Simulation summary

compound; space group; case; method; remark; density of states within about 0.4 eV of the Fermi energy [states/eV per atom]
Pt3TeSe5; P3m1; P substituting for Se (site 3 of 5), 20% P; rev-vdW-DF2; doubtful: the average over energy may be far from the value at the Fermi level itself, and can even change the other way; 0.327
Co3NiSi8; Pmmm; -; GGA-PBEsol; -; 0.261
Ta4C3; R3m; neutral vacant C site (Va_C) (site 1 of 3), 28-atom simulation cell; r²SCAN; -; 0.369
GeSi3C3Sn; Cm; neutral Ge vacancy, 32-atom cell; DFT-LDA; -; 0.108